With r2SCAN on r2SCAN+rVV10 geometries, we obtain for an unsupported ultrathin film of rutile-phase GeO2 (P42/mnm) consisting of 6 cation planes parallel to (101) (double-sided adsorption, 6 H2O per side per (2×1) cell of 46 Å²) (remark: not checked against measurements) an E − E(bulk P42/mnm rutile + free H2O) at 0 K of -202.5 meV per cation.